{"formula": "Ba3Rh4Sn4 intermetallic", "sg": "I-43m, cubic", "xc": "DFT (r2SCAN)", "mass density [g/cc]": 7.65, "decomposition energy (negative if stable) [meV/atom]": 3, "crystal binding energy relative to isolated atoms [eV atom⁻¹]": 4.39, "N(EF) [per eV per atom]": 0.51}
{"formula": "K2 O8 Rb1 Sc1 V2", "sg": "P-3m1, trigonal", "xc": "r2SCAN+rVV10", "mass density [g/cc]": 3.41, "decomposition energy (negative if stable) [meV/atom]": -14, "crystal binding energy relative to isolated atoms [eV atom⁻¹]": 5.64}
{"formula": "B2 Mg1 O6 Zr1", "sg": "R-3, rhombohedral", "xc": "DFT (r2SCAN)", "mass density [g/cc]": 3.93, "decomposition energy (negative if stable) [meV/atom]": 14, "crystal binding energy relative to isolated atoms [eV atom⁻¹]": 6.70}
{"formula": "lanthanum iron nickel germanide (LaFeNi8Ge4)", "sg": "Fmm2, orthorhombic", "xc": "DFT (r2SCAN)", "mass density [g/cc]": 8.52, "decomposition energy (negative if stable) [meV/atom]": 54, "crystal binding energy relative to isolated atoms [eV atom⁻¹]": 4.73, "N(EF) [per eV per atom]": 0.73}